DFT results

[r²SCAN] tetragonal Sc-Ir-Ag compound Sc₄Ir₃Ag (P4/mmm): bulk resistivity times mean free path along the axis where the product is largest = 22.0 ×10⁻¹⁶ Ω m²